r2SCAN+U predicts that MgTiIrO6 (No. 102) has a largest atomic moment of 1.02 μB, a magnetisation of 0.00 T and a lead of parallel spins over the best other order of -93 meV per magnetic atom.

r²SCAN gives Fe2AlSi3 (P21/c) a largest atomic moment of 1.44 μB, a magnetisation of 0.00 T and a lead of parallel spins over the best other order of -33 meV per magnetic atom.

r2SCAN+U gives Fe2TiO5 (No. 9) a largest atomic moment of 3.97 μB, a magnetisation of 0.00 T and a lead of parallel spins over the best other order of -143 meV per magnetic atom.

r²SCAN gives HfCo3 (No. 166) a largest atomic moment of 1.62 μB, a magnetisation of 0.82 T, a size of the spin polarisation at Fermi level of 53 % and a lead of parallel spins over the best other order of 31 meV per magnetic atom. Measurements on HfCo3 (C15, Fd-3m) find a saturation moment per atom of 0.09 μB.

r²SCAN predicts that Hf2TiPt3Zn3 (P63/mmc) (remark: the magnetic order is undecided) has a largest atomic moment of 0.69 μB, a magnetisation of 0.00 T, a size of the spin polarisation at Fermi level of 0.00 % and a lead of parallel spins over the best other order of -2 meV per magnetic atom.

r²SCAN predicts that CaIrO3-type NaNiF3 has a largest atomic moment of 1.71 μB, a magnetisation of 0.00 T and a lead of parallel spins over the best other order of -12 meV per magnetic atom. Experiment gives NaNiF3 (perovskite, Pnma) an ordered moment of 2.2 μB (for Ni, neutron diffraction). Experiment gives NaNiF3 (phase not stated) a saturation moment per atom of 0.0118 μB (in a saturating field, 77 K, weak ferromagnetic moment of canted antiferromagnet).

r²SCAN gives FeN (No. 225) a largest atomic moment of 3.58 μB, a magnetisation of 0.00 T and a lead of parallel spins over the best other order of -62 meV per magnetic atom.

r2SCAN+U gives LiCuO2 (Fd-3m) a largest atomic moment of 0.99 μB, a magnetisation of 0.68 T and a lead of parallel spins over the best other order of 22.7 meV per magnetic atom.

r²SCAN predicts that Zr7MnCo12ZnInSn6 (No. 160) has a largest atomic moment of 3.49 μB, a magnetisation of 0.06 T, a size of the spin polarisation at Fermi level of 3 % and a lead of parallel spins over the best other order of -25 meV per magnetic atom.

r2SCAN+U predicts that VSiO3 (No. 148) has a largest atomic moment of 2.13 μB, a magnetisation of 0.00 T and a lead of parallel spins over the best other order of -339.8 meV per magnetic atom.

r²SCAN predicts that La3RhO7 (No. 63) (remark: the magnetic order is undecided) has a largest atomic moment of 0.89 μB, a magnetisation of 0.15 T and a lead of parallel spins over the best other order of 1 meV per magnetic atom.

r2SCAN+rVV10 gives TiCuSn (No. 186) (remark: the magnetic order is undecided) a largest atomic moment of 0.30 μB, a magnetisation of 0.00 T, a size of the spin polarisation at Fermi level of 0.00 % and a lead of parallel spins over the best other order of -1 meV per magnetic atom.